First-principles data

Task: estimate the rev-vdW-DF2 result for CF3CCHC(CF3)O* → CF3CCHC(CF2)O* + F* on Al/Cu-terminated θ-CuAl2(101).
Answer: length of the breaking C-F bond in the transition state 1.60 Å, magnitude of the imaginary vibrational wavenumber at the saddle point, slab kept rigid 210 1/cm, net Bader charge of the adsorbate at the transition state -2.30 e and ΔE_ZPE‡ for the forward reaction -0.03 eV